Computed values

PBEsol+SOC predicts that sodium telluride (Fm-3m) has a calculated smallest direct gap of 1.695 eV.
GGA-PBE gives ordered GeZr$_{0.5}$Ti$_{0.5}$O$_{3}$ (Fm-3m) an electron effective mass of 0.28 m_e.
rev-vdW-DF2 predicts that ordered Ba$_{0.5}$Sr$_{0.5}$ZrO$_{3}$ (Fm-3m) (-2.4% biaxial strain in the (001) plane) has a calculated band gap of 3.35 eV.
r²SCAN predicts that SrZrO3 (Pnma) (-3% uniaxial strain along [010]) has a longest distance from Sr to its first shell of neighbours of 2.920 Å and a mean transverse strain of 0.733 %.
r²SCAN predicts that In$_{2}$Al$_{5}$AsSb$_{4}$P$_{2}$ (Cm) (+1% uniaxial strain along [100]) (remark: doubtful) has an electron effective mass of 0.16 m_e.
GGA-PBEsol predicts that MgCd$_{3}$Zn$_{3}$Se$_{7}$ (R3m) has a formation energy of -0.67 eV/atom.
vdW-DF predicts that a 2D form of MnBi$_{2}$Te$_{4}$ has an electron affinity of 3.94 eV.
GGA-PBE predicts that ordered Mg$_{0.75}$Zn$_{0.25}$O (R-3m) (+1% uniaxial strain along [0001], other dimensions held) has a calculated band gap of 3.04 eV.
r²SCAN gives Zn2SSe (P3m1) (+2% biaxial strain in the (11-20) plane) a volume of 21.7 Å³/atom.
rigid-ion Morse (force field) gives ordered Sn$_{0.25}$Ge$_{0.5}$Si$_{0.25}$O$_{2}$ (Pmmn) a volume of 9.8 Å³/atom.
GGA-PBEsol gives K6NbVSe8 (R3) a formation energy of -1.03 eV/atom.
GGA-PBE gives ordered Sc$_{0.5}$In$_{0.5}$N (P4/mmm) an electron effective mass of 0.12 m_e.
MACE-MPA-0 (machine-learned potential) gives V$_{13}$Cu$_{3}$ (P4/mmm) a volume of 13.0 Å³/atom.
TPSS gives ordered In$_{0.5}$Ga$_{0.5}$P (R3m) (on the lattice of InGaAs2) (remark: doubtful: the gap is so narrow that the bands may be crossed or inverted) a calculated smallest direct gap of 0.139 eV. In the lab, unstrained In0.5Ga0.5P (CuPt-ordered, R3m) shows a band gap of 1.85 eV (298 K, ordered alloy, smallest gap observed).
GGA-PBE predicts that NaNCO (R3m) (+0.8% uniaxial strain along [0001]) has a static dielectric constant of 4.7.
GGA-PBE predicts that PtAl$_{7}$ (Cmmm) has a density of 5.012 g/cm³, a mean distance to the nearest neighbour of 2.739 Å, a lattice constant a of 7.911 Å, a lattice constant b of 11.21 Å, a lattice constant c of 2.870 Å and a mean distance from the Pt site to its 12 nearest neighbours of 2.787 Å.
mBJ predicts that ordered Hg$_{0.5}$Zn$_{0.5}$Se$_{0.5}$Te$_{0.5}$ (P3m1) has an electron effective mass of 0.09 m_e.
GGA-PBE gives ordered In$_{0.75}$Al$_{0.25}$N (R3m) (+0.8% biaxial strain in the (0001) plane) a strain normal to the (0001) plane of -0.440 %.
GGA-PBE gives cubic SrMoO3 (Pm-3m) a bulk modulus of 184 GPa.
DFT-LDA gives In$_{3}$PSb$_{2}$ (I4/mmm) (at 2 GPa) a density of states within about 0.2 eV of the Fermi level of 0.540 states/eV per atom.
BLYP gives Cd2SeTe (R-3m) a volume of 28.2 Å³/atom.
GGA-PBE gives CoNiGeSi (Pmn21) (-1.5% uniaxial strain along [100]) a longest distance from Si to its first shell of neighbours of 2.725 Å.
TPSS predicts that Zr$_{2}$Ge$_{2}$TeO (P4mm) (at 2.5 GPa) (remark: doubtful: the average over energy may be far from the value at the Fermi level itself, and can even change the other way) has a density of states within about 0.2 eV of the Fermi level of 0.165 states/eV per atom.
MACE-MPA-0 (machine-learned potential) gives ordered Sr$_{0.5}$Ca$_{0.5}$PbS$_{3}$ (I-42m) a volume of 28.1 Å³/atom.